gas-phase reaction e + WH2F → WHF + H⁺ + 2e by ωB97M-V//ωB97X-D3(BJ) (remark: not checked against measurements) -> thermochemical threshold energy at 0 K 16.52 eV